First-principles data

Within HISS, a (100)-oriented surface of tetragonal CdZn₂O₃ (cadmium zinc oxide) in No. 119 (9.9 Å film) is found to have a computed band gap of 2.74 eV.
the monoclinic LaBS₃ (100) surface in No. 11 (20.1 Å film) was studied in HSE06 hybrid DFT, where its electron affinity equals 3.63 eV.
Within PBEsol+D3(BJ), a neutral Ga vacancy (next to 4 As) in Ga2B4As3Sb3 in P3m1 (36-atom cell, from the pure elements) (remark: doubtful: it includes the strain energy of another functional's geometry) is found to have a formation energy of 1.71 eV.
Al at the Zn position (site 3 of 5) in tetragonal intermetallic Ba₂AgZn₇ in No. 115 (1 in 28) was studied in HSE06 hybrid DFT, where its density of states within about 0.4 eV of the Fermi level equals 0.532 states/eV per atom.
A neutral Ti-on-Ir antisite in Ti2IrRh9 in P4/mmm (48-atom cell) was studied in HISS, where its density of states within about 0.4 eV of the Fermi level equals 0.477 states/eV per atom.
Within vdW-DF-C09, a (001)-cut slab of intermetallic FeRh₂Al₈ (about 11 Å thick (on the ordered crystal's own axes), with In for the outermost Al) (remark: doubtful) is found to have a spin polarisation near the Fermi level of 5.78 % and a largest spin moment on one atom of 0.328 μB.
orthorhombic La₃Ag₂NiGa₂Sn in No. 38 was studied in DFT (PBEsol), where its formation energy equals -0.52 eV/atom.
Within DFT (PBEsol), a neutral Se vacancy (next to 3 Cd and 1 Zn) in CdZnSe2 in Pmn21 (32-atom cell, from the pure elements) is found to have a formation energy of 2.21 eV.